CaLaNiCu in Amm2 was studied in r2SCAN, where its longest Ni–neighbour distance in the first coordination sphere equals 2.525 angstrom. Mg3Y6Cu2Ni in Cmmm (-0.5% biaxial strain in the (010) plane) was studied in r2SCAN, where its longest Ni–neighbour distance in the first coordination sphere equals 2.936 angstrom and its strain component in the direction normal to (010) equals 0.451 %. Ni5Al3 in Cmmm, no. 65 (ε_biax = +2% in the (010) plane) was studied in r2SCAN, where its longest Ni–neighbour distance in the first coordination sphere equals 2.972 angstrom and its strain component in the direction normal to (010) equals -2.213 %. Zr2Ni2Sn in Cmmm, no. 65 (ε_biax = +0.75% in the (010) plane) was studied in r2SCAN, where its longest Ni–neighbour distance in the first coordination sphere equals 2.723 angstrom and its strain component in the direction normal to (010) equals -0.495 %.